First-principles data

r²SCAN predicts that two H at a single O vacancy site in amorphous In Ga oxide with In and Ga in the atomic ratio 2:1 (site mean) (remark: a learned potential made the glass; not checked against measurements; only 4 of 8 sites gave a value; in r2SCAN it would probably ionise first at some sites) has a metal-to-oxygen transfer barrier for one of two metal-bound H (lowest single hop, giving M–H and OH, charge state 0) of 1.32 eV.
rev-vdW-DF2 gives SiClI3 adsorbed on Si-terminated HfSi(210) (axes b < c < a) (remark: an adsorbate has partly split; a pose with a barely broken bond is lower; some starts fell apart, so it may be short-lived) an adsorption zero-point energy difference, adsorbed minus free state of -0.03 eV, a net Bader charge of the adsorbate of -1.49 e, a ΔΦ (after minus before adsorption) at one adsorbate per 1.07 nm² of 0.30 eV and an ω_max of the adsorbate (harmonic) of 255 cm-1.
transition-state theory on rev-vdW-DF2//r2SCAN+rVV10 predicts that the reaction O-H* + TiCl4 → O-TiCl3* + HCl on TiN(111) capped by 1 ML O in the next-layer N positions, with one in three O bearing H (in-plane cell area 0.93 nm², pressure of the gas 10 Pa) (remark: this method missed its lab check on sticking probabilities; a structure isn't fully relaxed) has an activation energy of the reaction from the adsorbed state, from the local Arrhenius slope at 250 °C of 0.47 eV, a log10 of the forward rate constant from the adsorbed state (s⁻¹) at 250 °C of 9.3, a common logarithm of the rate coefficient for the reverse process (per second) at 250 °C of 9.4 and a log10 of the probability of reaction per gas-surface collision at 250 °C of -1.8.
HSE06 on r2SCAN+rVV10 geometries gives wurtzite ZnO with Sr on 33.3% of the cation sites (stress-free, one quasi-random Zn32Sr16O48 cell, lowest unconstrained path found for polarization reversal in 48 formula units) a computed bandgap (at the transition state) of 2.98 eV.
r2SCAN+rVV10 gives a surface Mo atom (bonded to O, H and 10 Mo; 1.2 Å below the adsorbate-free surface's top heavy atom; one of 2 alike) beside the adsorbed product of the step H2 → H* + H* (H2 dissociates at a bond to H) on Mo(110)-(2×1) with 0.5 ML of O in threefold hollow sites (surface coverage 0.89 nm⁻²) (remark: the product may have lower forms) a bond distance R(Mo–O) of 2.04 angstrom, a bond distance R(Mo–H) of 2.07 angstrom, a shortest Mo-Mo bond distance of 2.61 angstrom and a max. Mo-Mo bond distance of 3.20 angstrom.
PBEsol (partly with r2SCAN force constants) + T-matrix and Boltzmann transport predicts that As incorporated on the B sublattice in c-boron monophosphide (N_defect = 1E+20 cm-3, zero defect charge) (remark: the same calculation in r2SCAN missed its lab check; rough, as its electronic state depends on the k-points) has a mean phonon-defect scattering rate τ⁻¹ at 1.5 THz from the force-constant perturbation VK alone of 0.22 ns⁻¹, a mean phonon-defect scattering rate τ⁻¹ at 2 THz from the force-constant perturbation VK alone of 0.81 ns⁻¹, a mean phonon-defect scattering rate τ⁻¹ at 3 THz from the force-constant perturbation VK alone of 7.2 ns⁻¹, a mean phonon-defect scattering rate τ⁻¹ at 4 THz from the force-constant perturbation VK alone of 160 ns⁻¹, a mean phonon-defect scattering rate τ⁻¹ at 6 THz from the force-constant perturbation VK alone of 79 ns⁻¹ and a mean phonon-defect scattering rate τ⁻¹ at 8 THz from the force-constant perturbation VK alone of 98 ns⁻¹.
HSE06 on r2SCAN+rVV10 geometries predicts that polar orthorhombic (Pca21) Hf0.5Zr0.5O2 with Y on 12.5% of the cation sites and Nb on 12.5% of the cation sites (stress-free, one quasi-random Hf12Zr12Y4Nb4O64 cell, uniform polarization reversal with oxygen crossing the cation planes, through Pbcm) (remark: not checked against measurements) has an activation barrier for ferroelectric switching of 156.3 meV per formula unit.
transition-state theory on optB88-vdW//r2SCAN+rVV10 gives the reaction [C4H10O3P]* + Ru(tmm)(CO)3 → [C4H10O3P]Ru(tmm)(CO)2* + CO (Ru(tmm)(CO)3 = tricarbonyl(trimethylenemethane)ruthenium) at a full inhibitor layer of butylphosphonic acid (bound by BuPO3H2 + OH* → PC4H10O3* + H2O; 5.4 per nm²) on a-Al2O3 (7.2 OH/nm²) (in-plane cell area 1.11 nm², pressure of the gas 10 Pa) (remark: not checked against measurements; from a constrained structure, not a true saddle; one patch of a glass that a learned potential made; the reference layer relaxed to a lower form; the slab has a lower form; with estimated vibrations) an activation energy of the reaction from the adsorbed state, from the local Arrhenius slope at 250 °C of 3.80 eV, a log10 of the forward rate constant from the adsorbed state (s⁻¹) at 250 °C of -24.6 and a log10 of the probability of reaction per gas-surface collision at 250 °C of -36.1.
PBEsol (partly with r2SCAN force constants) + T-matrix and Boltzmann transport gives a vacant C lattice site in diamond (carbon) (charge state +2, free-carrier scattering neglected, defect concentration 1 × 10²⁰ cm⁻³, T = 300 K, RTA) (remark: the same calculation in r2SCAN missed its lab check on dopants that give free carriers; from a small supercell, whose images affect the defect strongly; a lower structure may have been missed; this charge state may not be the stable one) a frequency up to which the spectral thermal conductivity integrates to 50% of κ_lat of 5.4 THz and a MFP below which phonons contribute 50% of the lattice thermal conductivity of 1400 nm.
LAK on r2SCAN geometries gives an O atom (bonded to 2 In, 1 Ga and 1 Zn; 2.92 Å from the defect) at interstitial H (charge -1; as a hydroxyl; nearest metals In at 2.7 Å, In at 2.8 Å, In at 2.8 Å, Ga at 2.9 Å and Zn at 3.3 Å) in a-InGaZnO (In:Ga:Zn = 3:1:2) (remark: such values missed their lab check; a learned potential made the glass; it may ionize in a larger cell; metals trap two of the electrons, and in HSE06 such forms are almost never as stable as charge +1) a ¹⁷O quadrupolar coupling constant C_Q of -2.32 MHz.
LAK on r2SCAN geometries gives a Ga atom (neighbours O at 1.85, 1.85 and 1.86 Å; nearest metal Zn at 3.05 Å; 1.82 Å from the defect) with the most spin in its sphere at an O vacancy (charge +1; the missing O was bonded to 1 In, 2 Ga and 1 Zn; nearest metals Ga at 1.8 Å, Zn at 2.3 Å, Ga at 2.4 Å, In at 2.5 Å and Ga at 3.6 Å) in a-InGaZnO (In:Ga:Zn = 1:2:1) (remark: not checked against measurements; a learned potential made the glass; the isotropic part lacks core polarization; this form is never the stable one in HSE06) a ⁶⁹Ga isotropic hyperfine coupling constant of 2143 MHz, a ⁶⁹Ga principal HFCC (smallest in magnitude) of 2069 MHz, a ⁶⁹Ga hyperfine tensor eigenvalue of second-largest magnitude of 2069 MHz and a ⁶⁹Ga hyperfine principal value (largest in magnitude) of 2293 MHz.
HSE06 predicts that S on O's site in MgO (Fm-3m) (net spin 0 μB at charge +4 and 1 μB at charge +3) (remark: one charge is never the lowest (negative U); an unsure charge correction; such values missed their lab check) has a Franck–Condon relaxation energy in charge state +3 after a vertical transition from charge state +4 of 3.12 eV.
r2SCAN ΔSCF on r2SCAN+rVV10 geometries predicts that a C atom (in C12H33HfN4; bonded to 3 H and C; one of 4 alike) of reacted Hf(NEtMe)4 (turned into C12H33HfN4 (with H from the slab, on O and Zr)) on hydroxylated monoclinic ZrO2(-111) surface (4.5 bridging OH/nm²) (surface coverage 0.75 nm⁻²) (remark: not checked against measurements; other products may be lower) has a carbon 1s core-electron binding energy shift (ΔCEBE) from the C site with 3 H and one C as bonded neighbours in an isolated TEMAH molecule of -0.84 eV, an initial-state part of the C 1s shift (relative to C bonded to 3 H and C in gaseous Hf(NEtMe)4) of 0.48 eV and a final-state (screening) part of the C 1s shift (relative to C bonded to 3 H and C in gaseous Hf(NEtMe)4) of -1.32 eV.
ωB97M-V//ωB97X-D3(BJ) gives the gas-phase reaction e + SiH2I → SiH2 + I⁺ + 2e (remark: not checked against measurements) a thermochemical onset at 0 K of 12.42 eV.
r²SCAN predicts that B incorporated on the Hf sublattice in monoclinic hafnium(IV) oxide (P21/c, No. 14) (charge -1, C1 symmetry, local vibrational mode: the highest of 3) has a fractional contribution of the defect's boron atom to the kinetic energy of the mode of 0.74, a fraction of the mode's kinetic energy on one O atom 1.36 Å from the defect B atom of 0.18 and a fraction of the mode's kinetic energy on one O atom 1.38 Å from the defect B atom of 0.06.
CCSD(T)//ωB97X-D3(BJ) predicts that gaseous SiCl2I2 (name: dichlorodiiodosilane) (remark: not checked against measurements) has a vertical electron affinity of 0.18 eV, an EA (adiabatic) of 1.46 eV and an anion VDE of 2.61 eV.